{"compound": "Ti2IrTe6", "space_group": "C2/m", "method": "r2SCAN+rVV10", "unscreened plasma energy of free electrons [eV]": 2.14, "least unscreened plasma energy over polarisations [eV]": 0.57, "lowest plasmon [eV]": 17.99, "sunlight absorbed by an opaque piece [%]": 57, "daylight through a 10 nm film [%]": 37, "width of hyperbolic range [eV]": 0.30}
{"compound": "BaZn2GaSi", "space_group": "I4mm, tetragonal", "method": "DFT-r2SCAN", "unscreened plasma energy of free electrons [eV]": 4.53, "least unscreened plasma energy over polarisations [eV]": 3.72, "lowest plasmon [eV]": 12.09, "sunlight absorbed by an opaque piece [%]": 46, "daylight through a 10 nm film [%]": 24, "width of hyperbolic range [eV]": 0.00}